[optB88-vdW//rev-vdW-DF2] reaction Ru(hfac)2(CO)2* → Ru(CF3C(O)CC(CF3)O)(hfac)(CO)2* + H* on Ru(0001) precovered with 3.8 NH per nm², 1.59 nm² cell, hfac: hexafluoroacetylacetonate (remark: the same calculation in rev-vdW-DF2 missed its lab check on clean surfaces' barriers; any barrier to entering the layer is left out): apparent activation barrier, referenced to the gas-phase reactant = -2.00 eV